Computed values

Compound  System  Functional  Remark  Result
the reaction SiHCl3* → SiHCl2* + Cl* on Si-terminated TaSi2(10-12) precovered with 7.9 CH3O per nm²  1.53 nm² cell  rev-vdW-DF2  this method missed its lab check on clean surfaces' barriers; the surface itself rearranges; the layer rearranges into a lower form than its reference; an adsorbed state may be short-lived; the layer has a lower arrangement that the search missed; counts from the reactant's rearranged layer; the top may be too high, as its layer is in a higher form than the reactant's; the search may have missed a lower arrangement of the layer; may include a further rebuilding of the surface; the barrier may be too low, as DFT didn't follow the whole path  activation barrier from the adsorbed reactant 0.88 eV
HCOOH(a) → HCO(a) + OH(a) on Mo(110) precovered with 1.7 × 10¹⁴ (CH₃)₃CN/cm²  supercell area of 1.75 nm²  optB88-vdW//rev-vdW-DF2  the same calculation in rev-vdW-DF2 missed its lab check on clean surfaces' barriers  activation barrier from the adsorbed reactant 0.27 eV; reverse activation barrier from the separately adsorbed products 1.77 eV
the reaction SiHF2* → SiF2* + H* on Si-terminated HfSi(210) (axes b < c < a)  -  rev-vdW-DF2  this method missed its lab check  activation barrier from the adsorbed reactant 0.27 eV
elementary step CH₃NCH* → CH₃N* + CH* over Al/Cu-terminated CuAl₂(101) (θ phase)  -  RPBE//rev-vdW-DF2  a lower path, on which other bonds change too, may exist  activation barrier from the adsorbed reactant 1.68 eV
reaction TiCpCl3* → TiCl3* + (Cp)* on Si-terminated C54-TiSi2(111) precovered with 3.7 N(CH3)2 per nm²  supercell area of 1.36 nm²  rev-vdW-DF2  this method missed its lab check on clean surfaces' barriers; the surface itself rearranges; the layer rearranges into a higher form than its reference, and a lower one may exist; a lower path may have been missed; only an estimate, as no saddle converged  activation barrier from the adsorbed reactant 3.33 eV; energy of the transition state relative to the gas-phase reactant 2.70 eV
elementary step AlClF* + * → AlF* + Cl* on NiAl(100) with Al termination  -  r2SCAN+rVV10//rev-vdW-DF2  the same calculation in rev-vdW-DF2 missed its lab check  activation barrier from the adsorbed reactant 0.41 eV
Rh(CH₂CHCH₂)(CO)₂* → Rh(CH₂CHCH₂)(CO)* + CO* step on MnP-type RhSi(011) (setting b < a < c) with Si termination and 12.6 Si atoms nm⁻² of precoverage  supercell area of 1.58 nm²  rev-vdW-DF2  this method missed its lab check on clean surfaces' barriers; an adsorbed state may be short-lived; the barrier may be too high, as the path starts above the reactants' lowest state; the search may have missed a lower arrangement of the layer  activation barrier from the adsorbed reactant 0.92 eV
Hf(NH₃)F₄* → Hf(NH₃)F₃* + F* on Hf/N-terminated HfN(100)  -  rev-vdW-DF2  this method missed its lab check  activation barrier from the adsorbed reactant 1.22 eV
the reaction Ru(CH2CHCHCH2)(PhEt)* → Ru(CH2CHCHCH2)* + PhEt* on Ru(10-15) precovered with 11.8 H per nm²  1.69 nm² cell, PhEt: ethylbenzene  rev-vdW-DF2  this method missed its lab check on clean surfaces' barriers; an adsorbate's ring lies on the surface, and has nearly left its metal  activation barrier from the adsorbed reactant 0.19 eV
MoSi₂(110) surface step SiH₂I₂(a) → SiH₂I(a) + I(a) (tetragonal phase, Mo/Si-terminated)  -  rev-vdW-DF2  this method missed its lab check; it probably has a faster way to split; further bonds break past the saddle  activation barrier from the adsorbed reactant 0.17 eV; energy of the transition state relative to the gas-phase reactant -2.67 eV
reaction Al(dmap)(CH3)* → Al(dmap)* + CH3* on Al/Cu-terminated η2-CuAl(001) (axes b < c < a)  dmap: 1-dimethylamino-2-propoxide  rev-vdW-DF2  this method missed its lab check; the barrier may be too low, as DFT didn't follow the whole path  activation barrier from the adsorbed reactant 0.84 eV
Cl loss from adsorbed Si₂Cl₆ to give SiCl₂SiCl₃* and Cl* on Co/Si-terminated CoSi(100) with 20.5 atoms/nm² of predeposited Co  supercell area of 1.17 nm²  r2SCAN+rVV10//rev-vdW-DF2  the same calculation in rev-vdW-DF2 missed its lab check on clean surfaces' barriers; the energy of spin polarization is rev-vdW-DF2's; it may split as it lands; the slab's lower magnetic state isn't used; further bonds break past the saddle  activation barrier from the adsorbed reactant 0.14 eV